Calculated properties

Al2NP (P3m1, No. 156), under +6.75% shear between [0001] and [1-100] by LDA (remark: without LO-TO splitting) → top zone-centre optical mode 655 cm-1